strontium (001) in #229, 16.3 Å film by r2SCAN → vacuum work function 2.52 eV; vs experiment: Sr (fcc, Fm-3m): work function 2.6 eV
SrCu2Ga (11-20) in #166, 8.5 Å film by revPBE+D3(BJ) → vacuum work function 3.42 eV
arsenopyrite-type cobalt diantimonide (001), 5.8 Å film by PBEsol → vacuum work function 4.28 eV
chromium metal, thin (111)-oriented layer, about 11 Å thick, with Fe for the outermost Cr by r2SCAN (remark: doubtful) → vacuum work function 4.03 eV
B2 rhodium aluminide (110), 12.7 Å film by PBEsol → vacuum work function 4.99 eV
WGeSi in Ibam, (100) surface, 8.0 Å film by PBEsol → vacuum work function 4.52 eV
NiAs-type SnCu in P63/mmc, (10-10) surface, 10.7 Å film by PBEsol → vacuum work function 4.41 eV
TiPd2Ag (100) in #59, 9.2 Å film by optB88-vdW → vacuum work function 4.69 eV
As2Te3, S substituting for As (3-fold site) in a sheet, 8.33% S by AM05 → vacuum work function 4.46 eV
TiNbC2 (110) in #123, 6.6 Å film by r2SCAN → vacuum work function 3.64 eV
niobium monophosphide (110) in #109, 5.9 Å film by PW91 → vacuum work function 3.83 eV
B20 iron monosilicide (001), 11.1 Å film by PBE (remark: doubtful) → vacuum work function 4.56 eV
nickel diantimonide, thin (100)-oriented layer, about 10 Å thick by PBE → vacuum work function 4.40 eV
BaSi in Cmcm, (001) surface, 10.2 Å film by revPBE+D3(BJ) → vacuum work function 2.37 eV
TaVNbWO8 (010) in #44, 10.2 Å film by WC → vacuum work function 4.12 eV
Fe2ZrSi2 in I4/mmm, (100) surface, 5.7 Å film by PBEsol (remark: doubtful) → vacuum work function 4.71 eV
GaSn, thin (100)-oriented layer, about 11 Å thick, with Pb for the outermost Sn by PBE → vacuum work function 3.91 eV
AlCu (101) in #123, 10.7 Å film by PBEsol → vacuum work function 4.51 eV
ScIrSi3 (100) in #107, 6.1 Å film by PW91 → vacuum work function 4.46 eV
VIr3 (111) in #221, 6.6 Å film by PBEsol → vacuum work function 5.41 eV
TaNiSi2 (100) in #31, 6.1 Å film by PBEsol → vacuum work function 4.41 eV
titanium dihydride, thin (111)-oriented layer, about 8 Å thick by PBE → vacuum work function 4.15 eV
HfZrN2 in C2/m, (010) surface, 4.8 Å film by PBE → vacuum work function 3.45 eV
Al2Ti (111) in #225, 10.7 Å film by PBE (remark: doubtful: the cells may differ in a second way, such as a distortion that only some of them made, so their differences needn't come from the stated change) → vacuum work function 3.35 eV
MnFeTe2 in P-4m2, sheet, 1 layer by LDA → vacuum work function 4.51 eV
WMo2 in Fmmm, (010) surface, 4.4 Å film by PBE → vacuum work function 4.49 eV
tetragonal diplatinum silicide (100), 9.8 Å film by PBEsol → vacuum work function 5.31 eV; vs experiment: Pt2Si (I4/mmm): work function 5.6 eV
CoNi2Si6 (001) in #71, 11.4 Å film by PBE → vacuum work function 4.84 eV
YAl2Si2 in P-3m1, (11-20) surface, 4.2 Å film by WC → vacuum work function 3.95 eV
SnSi2CGe2 (11-20) in #156, 5.7 Å film by HSEsol (remark: doubtful: the cell's symmetry or starting geometry may have kept it from a lower structure) → vacuum work function 5.14 eV
MgFeF4 (100) in #65, 10.0 Å film by PBEsol → vacuum work function 5.25 eV
Co3Ru in P63/mmc, (0001) surface, 8.0 Å film by PBEsol → vacuum work function 5.14 eV